According to r2SCAN, Na₅AuO₄ (C2/m, monoclinic) (T = 600 K) has a phonon thermal conductivity (κph) of 3.4 W m⁻¹ K⁻¹, a phonon thermal conductivity of the isotopically pure crystal of 3.4 W m⁻¹ K⁻¹, a lattice thermal conductivity at a grain size of 100 nm of 2.8 W m⁻¹ K⁻¹, a lattice thermal diffusivity (D_lat) of 1.2 mm²/s, a volumetric heat capacity at constant volume of 2.72 MJ/(m³ K) and a heat-capacity-weighted mean anharmonic linewidth relative to frequency (%) of 5.1.

According to r2SCAN, Pb2(BO3)F (P63/m) (at 300 K) has a lattice thermal conductivity κL in the a direction of 0.95 W m⁻¹ K⁻¹, a lattice thermal conductivity along [010] of 0.95 W m⁻¹ K⁻¹ and a κL along c of 0.56 W m⁻¹ K⁻¹.

At the r2SCAN level, spinel CdRh₂O₄ (T = 300 K) shows a phonon thermal conductivity (κph) of 25 W m⁻¹ K⁻¹, a phonon thermal conductivity of the isotopically pure crystal of 26 W m⁻¹ K⁻¹, a lattice thermal conductivity at a grain size of 100 nm of 12 W m⁻¹ K⁻¹, a lattice thermal diffusivity (D_lat) of 9.9 mm²/s, a volumetric heat capacity at constant volume of 2.56 MJ/(m³ K) and a heat-capacity-weighted mean anharmonic linewidth relative to frequency (%) of 0.50.

According to r2SCAN+rVV10, ordered WSe₀.₅S₁.₅ (Pm, monoclinic) (T = 300 K) has a lattice thermal conductivity κL in the a direction of 85 W m⁻¹ K⁻¹, a lattice thermal conductivity along [010] of 96 W m⁻¹ K⁻¹ and a κL along c of 24 W m⁻¹ K⁻¹.

According to r2SCAN, Ca₁₁Fe₂N₁₀ (Cm, monoclinic) (T = 300 K) has a phonon thermal conductivity (κph) of 2.9 W m⁻¹ K⁻¹, a phonon thermal conductivity of the isotopically pure crystal of 2.9 W m⁻¹ K⁻¹, a lattice thermal conductivity at a grain size of 100 nm of 2.2 W m⁻¹ K⁻¹, a lattice thermal diffusivity (D_lat) of 1.5 mm²/s, a volumetric heat capacity at constant volume of 1.94 MJ/(m³ K) and a heat-capacity-weighted mean anharmonic linewidth relative to frequency (%) of 2.2.

According to r2SCAN, Mg₈B₅N₁₀I (Imma, orthorhombic) (T = 600 K) has a phonon thermal conductivity (κph) of 4.2 W m⁻¹ K⁻¹, a phonon thermal conductivity of the isotopically pure crystal of 4.3 W m⁻¹ K⁻¹, a lattice thermal conductivity at a grain size of 100 nm of 3.4 W m⁻¹ K⁻¹, a lattice thermal diffusivity (D_lat) of 1.7 mm²/s, a volumetric heat capacity at constant volume of 2.41 MJ/(m³ K) and a heat-capacity-weighted mean anharmonic linewidth relative to frequency (%) of 2.3.

According to r2SCAN+U, NiFeTa₄O₁₂ (Cmmm, orthorhombic) (T = 600 K) has a lattice thermal conductivity κL in the a direction of 3.3 W m⁻¹ K⁻¹, a lattice thermal conductivity along [010] of 3.3 W m⁻¹ K⁻¹ and a κL along c of 3.0 W m⁻¹ K⁻¹.

According to r2SCAN, orthorhombic-I ZrO₂ (Pbca, orthorhombic) (T = 600 K) has a phonon thermal conductivity (κph) of 5.5 W m⁻¹ K⁻¹, a phonon thermal conductivity of the isotopically pure crystal of 5.6 W m⁻¹ K⁻¹, a lattice thermal conductivity at a grain size of 100 nm of 4.4 W m⁻¹ K⁻¹, a lattice thermal diffusivity (D_lat) of 1.6 mm²/s, a volumetric heat capacity at constant volume of 3.39 MJ/(m³ K) and a heat-capacity-weighted mean anharmonic linewidth relative to frequency (%) of 3.8.

According to r2SCAN, Cs₂SnAs₂O₆ (P3̄m1, trigonal) (T = 300 K) has a lattice thermal conductivity κL in the a direction of 3.2 W m⁻¹ K⁻¹, a lattice thermal conductivity along [010] of 3.2 W m⁻¹ K⁻¹ and a κL along c of 0.62 W m⁻¹ K⁻¹.

At the r2SCAN level, CaAl₂S₄ (Cccm, orthorhombic) (T = 600 K) shows a lattice thermal conductivity κL in the a direction of 3.1 W m⁻¹ K⁻¹, a lattice thermal conductivity along [010] of 1.1 W m⁻¹ K⁻¹ and a κL along c of 0.99 W m⁻¹ K⁻¹.

According to r2SCAN, Pr2SnS5 (Pbam) (at 300 K) has a lattice thermal conductivity κL in the a direction of 1.4 W m⁻¹ K⁻¹, a lattice thermal conductivity along [010] of 1.9 W m⁻¹ K⁻¹ and a κL along c of 3.2 W m⁻¹ K⁻¹.